formula, space group, system, observed, theory, remark, E_vac − EF [eV]
rutile VO2, P42/mnm, "(100) surface, 11.5 Å film", VO2 (P21/c): work function = 4.81 eV, PBE, -, 5.82
1T-PtSe2, -, "2D form, 3 layers thick", -, LDA, doubtful, 5.03
Pt2GeSi, Pmc2_1, "(010) face, 12.2 Å thick film", -, r2SCAN, -, 4.68
PtAgCuZn, Pmm2, "(110) face, 11.2 Å thick film", -, PBEsol, "doubtful: the k-mesh, or the interpolation on it, may be too coarse", 4.98
CoSe, P6_3/mmc, "(11-20) face, 3.5 Å thick film", -, PBEsol, -, 4.50
Ti4CS, I-4m2, "(100) face, 6.7 Å thick film", -, PBEsol, -, 3.55
NbSn2, Fddd, "(010) face, 9.9 Å thick film", -, r²SCAN+rVV10, -, 4.02
BiSbSeTe2, -, "tin on the bismuth site (Sn_Bi) in a sheet, 1 out of 4", -, PBEsol, -, 4.89